{"formula": "CaPtSb (calcium platinum antimonide)", "sg": "Pnma, no. 62", "xc": "r2SCAN", "mean ε2 of the transitions between bands from 800 to 2500 nm": 18.4, "mean absorption of a small sphere in water from 700 to 1350 nm [μm² per μm³]": 9.5, "mean absorption of a small sphere in water from 400 to 700 nm [μm² per μm³]": 15.2}
{"formula": "Cs2NbOCl5", "sg": "I4mm, no. 107", "xc": "r2SCAN+rVV10", "largest Brillouin figure n⁷p²/ρv [10⁻⁹ m² s/kg]": 585.5, "change of the mean refractive index with pressure [10⁻³ per GPa]": 48.44, "largest stress-optic coefficient [per TPa]": 23.4, "largest acousto-optic figure of merit for longitudinal sound [10⁻¹⁵ s³/kg]": 64.05}
{"formula": "AuI", "sg": "P42/ncm", "xc": "r2SCAN+D4", "hole mass in the heaviest direction [mₑ]": 3.98, "density-of-states mass of the holes [mₑ]": 1.22, "holes' distance to the next band at their edge [eV]": 0.00, "holes' least distance to the next band, among the states near their edge [eV]": 0.00}
{"formula": "BaTe2O6", "sg": "P312, no. 149", "xc": "an independent-particle absorption spectrum (r2SCAN+rVV10, shifted to HSE06's gap)", "birefringence at 589 nm": 0.150, "refractive index at 589 nm": 2.13, "calculated height of the onset of absorption above the band gap [eV]": 0.41}
{"formula": "Hf4MoPd", "sg": "P4/mmm", "xc": "PBEsol", "logarithmic mean energy of the phonons that couple [meV]": 10.2, "London penetration depth without defects [nm]": 63, "coherence length without defects [nm]": 30, "spread of the superconducting gap over the Fermi surface [%]": 68, "product of λ and the phonons' mean square energy [meV²]": 157}
{"formula": "Ca2ZnWN4 (calcium zinc tungsten nitride)", "sg": "I-4, no. 82", "xc": "HSE06", "calculated band gap [eV]": 3.92}
{"formula": "BiBr2F", "sg": "Immm, no. 71", "xc": "vdW-DF-cx", "depth of the polar well [meV per atom]": 0.0, "barrier to reversing the polarisation [meV per atom]": 0.0}
{"formula": "intermetallic Lu3Zr2Bi3", "sg": "P63/mcm, no. 193", "xc": "PBE", "density [g/cm³]": 10.74, "energy above competing phases [meV/atom]": 18, "cohesive energy [eV/atom]": 4.58, "states at Fermi level [per eV per atom]": 0.50}